Calculated properties

According to harmonic transition-state theory on optB88-vdW//rev-vdW-DF2, the reaction cyclo[C(CH3)(CHC(CH3)(O))OSi]* → SiC(CH3)(CHC(CH3)(O))(O)* on Rh(100) (remark: the same calculation in rev-vdW-DF2 missed its lab check on barriers; further bonds break past the saddle) has a log10 of the forward rate constant in s⁻¹ at 200 °C of -10.3, a log10 of the forward rate constant in s⁻¹ at 300 °C of -6.3, a log10 of the forward rate constant in s⁻¹ at 400 °C of -3.5 and a decadic logarithm of the backward rate coefficient in s⁻¹ at 300 °C of 8.9.
According to harmonic transition-state theory on r²SCAN+rVV10//rev-vdW-DF2, N₂H₄* → NH₂NH* + H* on Ru(0001) precovered with 9.8 CO/nm² (slab cell with a surface area of 1.02 nm²) (remark: the same calculation in rev-vdW-DF2 missed its lab check on clean surfaces' barriers) has a log10 of the forward rate constant in s⁻¹ at 200 °C of 2.0, a log10 of the forward rate constant in s⁻¹ at 300 °C of 4.0, a log10 of the forward rate constant in s⁻¹ at 400 °C of 5.4 and a log10 of the reverse rate constant in s⁻¹ at 300 °C, per site at unit coverages of -1.4.
At the harmonic transition-state theory on rev-vdW-DF2 level, the reaction Al(N(CH3)2)2* + ZrCpCl3* → Al(N(CH3)2)2Cl* + ZrCpCl2* on Al-terminated D023-ZrAl3(110) (remark: this method missed its lab check on barriers) shows a log10 of the forward reaction rate per site in s⁻¹ at unit coverages and 200 °C of 8.6, a log10 of the forward reaction rate per site in s⁻¹ at unit coverages and 300 °C of 9.2, a log10 of the forward reaction rate per site in s⁻¹ at unit coverages and 400 °C of 9.6 and a log10 of the reverse rate constant in s⁻¹ at 300 °C, per site at unit coverages of 4.7.
At the harmonic transition-state theory on rev-vdW-DF2 level, the reaction Al(Me-amd)Cl2* → Al(Me-amd)Cl* + Cl* on Al/Cu-terminated η2-CuAl(001) (axes b < c < a) (Me-amd: N,N'-dimethylacetamidinate) (remark: this method missed its lab check on barriers) shows a log10 of the forward rate constant in s⁻¹ at 200 °C of 9.4, a log10 of the forward rate constant in s⁻¹ at 300 °C of 9.9, a log10 of the forward rate constant in s⁻¹ at 400 °C of 10.3, a log10 of the reverse rate constant in s⁻¹ at 300 °C, per site at unit coverages of 5.5 and a base-10 logarithm of the reactive sticking coefficient at 300 °C of 0.0.